Simulation summary

We ran DFT (r2SCAN) on a film with its surfaces parallel to the (11-20) planes of Rb2S4ScY (thickness ~8 Å, K replacing the outermost Rb atoms) and found that its electron affinity is 2.3 eV.

We ran WC on the (10-10) facet of As2BiY3 [P-3m1] (d_slab = 7.2 Å) and found that its electron affinity is 3.7 eV.

We ran HSEsol on the (010) facet of F6In2Ti [C2/m] (d_slab = 11.3 Å) and found that its electron affinity is 4.3 eV.

We ran HISS on the (010) surface of In3Ga2As4Sb [Cm] (6.4 Å film) and found that its electron affinity is 4.4 eV.

We ran r2SCAN+rVV10 on the (111) facet of antifluorite Mg2Si (d_slab = 11.0 Å) and found that its electron affinity is 2.6 eV.

When the (11-20) facet of TeZn [P6_422] (d_slab = 7.1 Å) is calculated with DFT (r2SCAN), the electron affinity is 4.1 eV. Experimentally, TeZn (zincblende, F-43m) has an electron affinity of 3.53 eV.

We ran hybrid DFT (HSE06) on the (110) facet of GeO4V [I4_1md] (d_slab = 8.9 Å) and found that its electron affinity is 5.4 eV.

When the (100) facet of BeHgS3Zn [Imm2] (d_slab = 7.4 Å) is calculated with r2SCAN+SOC, the electron affinity is 4.0 eV.

When the (010) surface of Ca2CdBi2 [Cmc21] (17.5 Å film) is calculated with DFT (r2SCAN), the electron affinity is 2.7 eV.

When the (010) surface of HgZnS2 [Pna21] (11.9 Å film) is calculated with HSE12s, the electron affinity is 4.2 eV.

We ran hybrid DFT (HSE06) on the (11-20) facet of ordered Ga0.4Al0.6As0.4Sb0.6 [R3m] (d_slab = 6.3 Å) and found that its electron affinity is 4.7 eV.

We ran DFT (r2SCAN) on the (100) facet of ordered In0.8Al0.2As0.2Sb0.8 [Imm2] (d_slab = 9.0 Å) and found that its electron affinity is 3.9 eV.

When an isolated sheet of Hf2S8SnZr [Pm] (1L) is calculated with rev-vdW-DF2, the electron affinity is 5.8 eV.

We ran hybrid DFT (HSE06) on an isolated sheet of S2Se4Zr3 and found that its electron affinity is 5.0 eV.

When the (010) facet of K2O5S2 [P2_1/m] (d_slab = 12.3 Å) is calculated with r2SCAN+rVV10, the electron affinity is 2.3 eV.

We ran HSEsol on the (010) surface of Ag2HgSiS3Te [Cm] (7.9 Å film) and found that its electron affinity is 4.2 eV.

We ran DFT (r2SCAN) on the (100) facet of S3SnSr2 [C2/c] (d_slab = 12.6 Å) and found that its electron affinity is 1.5 eV.

We ran DFT (LDA) on the (001) facet of monoclinic MoO4Zn (d_slab = 4.9 Å) and found that its electron affinity is 5.1 eV.

When the (100) surface of In4GaAs5 [I-4] (9.5 Å film) is calculated with DFT-PBEsol, the electron affinity is 4.0 eV.

We ran DFT-PBEsol on the (11-20) facet of NiO6PtSr2 [R-3] (d_slab = 5.6 Å) and found that its electron affinity is 4.9 eV.

We ran HSE12 on a film with its surfaces parallel to the (100) planes of BiCuO3 (around 10 Å in thickness, indices relative to the ordered structure's axes, outermost Bi exchanged for As) (remark: doubtful: this k-mesh is coarse for a metal) and found that its electron affinity is 6.7 eV.

When the (100) facet of BaBiCdF [P4/nmm] (d_slab = 9.3 Å) is calculated with rev-vdW-DF2, the electron affinity is 2.7 eV.

We ran DFT (r2SCAN) on a film with its surfaces parallel to the (010) planes of F3Yb (film thickness ~10 Å) (remark: 4f levels left out) and found that its electron affinity is 1.9 eV.

When an isolated sheet of SbSe3Si [R-3] (N = 2 layers) is calculated with HSE06+D3, the electron affinity is 4.2 eV.